Simulation summary

hybrid DFT (HSE06) predicts that K₃NaAu₂As₂ in No. 6 has a mean atomic volume of 28.5 Å3/atom.
MACE-MPA-0 (machine-learned potential) gives Pb3ZnSSe3 in Cm an arithmetic mean of the Voigt and Reuss shear moduli of 11.61 GPa, a modulus of elasticity (Hill average) of 29.49 GPa, a Poisson's ratio from the Hill-averaged bulk and shear moduli of 0.270, a longitudinal sound velocity v_l (polycrystalline) of 2.324 km/s, a v_t (polycrystal) of 1.304 km/s and a θ_D^el of 140.5 K.
PBEsol0 gives Ga₃Al₂N₂P₃ in No. 8 a calculated E_g of 1.48 eV.
rev-vdW-DF2 gives Pb₂TeSe₆ in No. 162 a D(E) averaged from about 0.2 eV below to about 0.2 eV above E_F of 0.578 states/eV per atom.
SOGGA11 gives HfMnAuRh in No. 216 a mean atomic volume of 17.2 Å3/atom.
hybrid DFT (HSE06) gives Ti₄C₃O in No. 65 a D(E) averaged from about 0.2 eV below to about 0.2 eV above E_F of 0.230 states/eV per atom.
DFT (r2SCAN) gives La₂Cu₂Au₃ in No. 12 a D(E) averaged from about 0.2 eV below to about 0.2 eV above E_F of 0.564 states/eV per atom.
DFT (r2SCAN) predicts that Sr2OTe in P4/nmm has a C13 of 15.88 GPa, a C33 of 89.35 GPa, a C44 of 17.00 GPa and a Poisson's ratio from the Hill-averaged bulk and shear moduli of 0.327.